{"compound": "W3Nb", "space_group": "Ama2", "method": "HSE06 hybrid DFT", "calculated energy gap [eV]": 0.00}